compound, case, functional, remark, result
Al(CH3)3_ads → Al(CH3)2_ads + CH3_ads on the Al/Ni-terminated (110) face of NiAl (areal density of preadsorbed Ni = 22.4 nm⁻²), 0.94 nm² cell, RPBE//rev-vdW-DF2, an adsorbed state may be short-lived; the surface itself rearranges; the program warned about an electronic state; the layer rearranges into a lower form than its reference, reverse activation barrier from the separately adsorbed products 0.71 eV
Si2H6* → SiH3SiH2* + H* on Ni/Si-terminated NiSi(111) with 1.7 preadsorbed CH2CHCH2 per nm², 1.16 nm² cell, RPBE//rev-vdW-DF2, -, "reverse activation barrier from the separately adsorbed products 1.30 eV; apparent activation barrier, referenced to the gas-phase reactant 0.40 eV"
H–I bond cleavage in HI* on Si-terminated tetragonal MoSi2(112) precovered to 6.5 I per nm², 1.24 nm² cell, optB88-vdW//rev-vdW-DF2, "the same calculation in rev-vdW-DF2 missed its lab check on clean surfaces' barriers; the surface itself rearranges; the layer rearranges into a lower form than its reference; the layer rearranges into a higher form than its reference, and a lower one may exist; the layer has a lower arrangement that the search missed", reverse activation barrier from the separately adsorbed products 0.83 eV
reaction H2* → 2 H* on Rh(111) precovered with 2.5 Me-amd per nm², "1.57 nm² cell, Me-amd: N,N'-dimethylacetamidinate", RPBE//rev-vdW-DF2, -, "reverse activation barrier from the separately adsorbed products 0.67 eV; apparent activation barrier, referenced to the gas-phase reactant -0.01 eV"
the reaction CH2N* → HCN* + H* on Si-terminated Mo3Si(110) precovered with 17.7 Si per nm², 1.35 nm² cell, RPBE//rev-vdW-DF2, the surface itself rearranges; the layer rearranges into a lower form than its reference; the search may have missed a lower arrangement of the layer, reverse activation barrier from the separately adsorbed products 0.83 eV
dissociation of adsorbed Si2H6 into 2 adsorbed SiH3 on Ru(10-15) at an O precoverage of 8.9 nm⁻², 1.35 nm² cell, rev-vdW-DF2, "this method missed its lab check on clean surfaces' barriers; the layer rearranges into a higher form than its reference, and a lower one may exist; the search may have missed a lower arrangement of the layer", "reverse activation barrier from the separately adsorbed products 3.19 eV; apparent activation barrier, referenced to the gas-phase reactant -0.65 eV"
SiH3CH3* → SiH2CH3* + H* on the Si-terminated TaSi2(10-12) surface with 7.9 CH3/nm² preadsorbed, 1.53 nm² cell, RPBE//rev-vdW-DF2, "the surface itself rearranges; the layer rearranges into a higher form than its reference, and a lower one may exist; an adsorbed state may be short-lived; the layer has a lower arrangement that the search missed; counts from the reactant's rearranged layer; the top may be too high, as its layer is in a higher form than the reactant's; only an estimate, as no saddle converged", reverse activation barrier from the separately adsorbed products 0.47 eV
the reaction H2O2* → OOH* + H* on Ir(111) precovered with 1.9 (EtCp) per nm², 1.61 nm² cell, rev-vdW-DF2, this method missed its lab check on clean surfaces' barriers; an adsorbed state may be short-lived, reverse activation barrier from the separately adsorbed products 0.44 eV